DFT results

crystal & symmetry & functional & density of states within about 0.4 eV of the Fermi level [states/eV per atom] \\
\hline
Ca2ZnGa4Al3 intermetallic & P-4m2, no. 115 & DFT-PBEsol & 0.221 \\
SrAuZn2Ga intermetallic & Fmm2, no. 42 & DFT-HSE06 & 0.390 \\